Simulation summary

Formula & Symmetry & Functional & Result \\
\hline
C11H12ClFN2O2 & P-1 & r²SCAN+rVV10 & calculated band gap 3.02 eV \\
Sr2IrIn8 & P4/mmm & DFT-r2SCAN & ΔEf -0.40 eV per atom \\
LaWC2 & Pnma & DFT-r2SCAN & mean atoms-in-molecules (AIM) basin volume for La 19.5 Å3; mean atoms-in-molecules (AIM) basin volume for W 13.2 Å3; mean atoms-in-molecules (AIM) basin volume for C 13.6 Å3 \\
Ca2Sc3S6 & C2/m & DFT-r2SCAN & R(450 nm) 21 %; R(550 nm) 17 %; R(633 nm) 14 %; R(650 nm) 13 % \\
Tb2Rh3Ge5 & Ibam & DFT-r2SCAN & density of states at the Fermi energy 0.46 per eV per atom \\
SrY2Zn3 & P4/mmm & DFT-r2SCAN & average partial charge on strontium by Bader partitioning 1.23 e; average partial charge on yttrium by Bader partitioning 1.48 e; average partial charge on zinc by Bader partitioning -1.40 e \\
Ca5Au10Cd2 & Cmce & DFT-r2SCAN & average partial charge on calcium by Bader partitioning 1.44 e; average partial charge on gold by Bader partitioning -0.80 e; average partial charge on cadmium by Bader partitioning 0.40 e \\
KMoOCl4 & P2_1/c & r²SCAN+U+rVV10 & dNN(Mo–O) 1.66 Å; dNN(Mo–Cl) 2.36 Å; dNN(K–O) 2.88 Å; dNN(K–Cl) 3.15 Å \\
Sc4BBi2 & I4/mmm & DFT-r2SCAN & magnitude of the Bi quadrupole coupling constant 166 MHz; highest nuclear quadrupole resonance frequency of bismuth 27.6 MHz \\
InSn & P2_1/m & DFT-r2SCAN & bulk modulus K 47 GPa \\
LaCoRhSn2 & P4/nmm & DFT-r2SCAN & density of states at the Fermi energy 0.52 per eV per atom \\
La3AgSiSe7 & P6_3 & DFT-r2SCAN & mean atoms-in-molecules (AIM) basin volume for Ag 19.5 Å3; mean atoms-in-molecules (AIM) basin volume for La 22.0 Å3; mean atoms-in-molecules (AIM) basin volume for Si 7.9 Å3; mean atoms-in-molecules (AIM) basin volume for Se 31.5 Å3 \\
K3BiCl6 & P21/c & DFT-HSE06 & calculated band gap 5.15 eV \\
FeRh5Al4 & P4/mmm & DFT-r2SCAN & average partial charge on iron by Bader partitioning 0.70 e; average partial charge on rhodium by Bader partitioning -1.81 e; average partial charge on aluminum by Bader partitioning 2.08 e \\
Pd6Cu5Sn & Cmmm & DFT-r2SCAN & dNN(Pd–Cu) 2.58 Å; dNN(Pd–Sn) 2.65 Å \\
Mn2HfTe4 & C2/m & r²SCAN+rVV10 & net magnetic moment μ 0.00 μB/atom \\